{"formula": "10H-zinc sulfide", "case": "+2.4% uniaxial deformation along [0001]", "xc": "Stillinger-Weber (force field)", "energy relative to the unstrained cell [meV/atom]": 2.223, "uniaxial stress, positive in tension [GPa]": 1.513}
{"formula": "Hg4ZnTe5", "sg": "R3m", "xc": "PBEsol", "formation energy [eV/atom]": -0.18}